Calculated properties

rutile SnO2 (P4_2/mnm, tetragonal), hydrogen–zinc defect pair (H_i–Zn_Sn), charge -1, C1 symmetry | RPBE at r2SCAN's lattice | length of the defect's H-O bond: 0.986 Å | H···A distance (A = nearest acceptor faced by the defect H, here O): 2.019 Å
θ-Al2O3, interstitial hydrogen (H_i), charge +1, Cs symmetry | PBEsol at r2SCAN's lattice | length of the defect's H-O bond: 0.992 Å | H···A distance (A = nearest acceptor faced by the defect H, here O): 2.117 Å
C-type Sc2O3, hydrogen–vacancy defect pair (H_i–V_Sc), charge 0, C1 symmetry | r²SCAN | length of the defect's H-O bond: 0.981 Å | H···A distance (A = nearest acceptor faced by the defect H, here O): 1.977 Å | oxygen–oxygen bond distance in the defect centre: 1.504 Å | total spin magnetic moment: 0 μ_B
tetragonal SnO, hydrogen–vacancy defect pair (H_i–V_Sn), charge -1, C1 but nearly Cs symmetry | RPBE at r2SCAN's lattice | length of the defect's H-O bond: 0.979 Å | H···A distance (A = nearest acceptor faced by the defect H, here O): 2.293 Å
zircon-type HfSiO4, hydrogen–lanthanum defect pair (H_i–La_Hf), charge 0, C1 symmetry | r²SCAN | H–O bond length at the defect (96-site supercell, single k-point): 0.998 Å | r(H···O) (defect H to nearest acceptor it faces, 96-site cell, 1×1×1 k-mesh): 1.815 Å | total spin magnetic moment: 0 μ_B